vdW-DF2 gives PbHgTe2 [Amm2] an electronic DOS in a window of about ±0.2 eV centered on the Fermi energy of 0.542 states/eV per atom.

PBEsol gives strontium copper zinc antimonide (Sr3Cu2Zn2Sb4) [P-3m1] a calculated band gap Eg of 0.00 eV.

rev-vdW-DF2 gives TiMoS2Te2 [P-6m2] a magnetic moment per atom of 0.03 μ_B/atom.

PBEsol+SOC predicts that UNCl [P4/nmm] has a magnetic moment per atom of 0.50 μ_B/atom.

WC gives Co5Fe3 [Cmmm] an electronic DOS in a window of about ±0.2 eV centered on the Fermi energy of 0.982 states/eV per atom, a spin polarization P close to the Fermi level of -67.66 % and a maximum atom-resolved spin moment of 2.672 μ_B.

HSEsol gives Ta5WCo6 intermetallic [Immm] (remark: doubtful: a missing or small moment may come from starting with too little spin, or none) a volume per atom of 13.4 Å3/atom.

r2SCAN predicts that Pb2FeTaO6 [P4/mmm] (-3.6% biaxial strain in the (110) plane, other dimensions held) (remark: not the ground state) has an optical reflectivity at a wavelength of 589 nm of 20.86 %, a n(589 nm) of 2.680, an imaginary part of the refractive index at 589 nm of 0.046, a n(193 nm) of 2.275 and an imaginary part of the refractive index at 193 nm of 1.943.

MACE-MPA-0 (machine-learned potential) gives Sc3Au4 intermetallic [I4/mmm] a volume per atom of 19.7 Å3/atom.

PBEsol gives IrSn2 intermetallic [C2/m] an electronic DOS in a window of about ±0.2 eV centered on the Fermi energy of 0.424 states/eV per atom.

PET-OMat-S (machine-learned potential) predicts that MnPd3Ni4 intermetallic [I4/mmm] has a bulk modulus B of 158 GPa.

PBEsol gives rubidium lead bromide (Rb2PbBr4) [C2/m] (remark: doubtful: it relaxed to a cell whose proportions differ from the given one's by over 8%) a volume per atom of 36.1 Å3/atom.

Stillinger-Weber (force field) predicts that Cd2Zn2S2SeTe [Fmm2] has a volume per atom of 25.1 Å3/atom.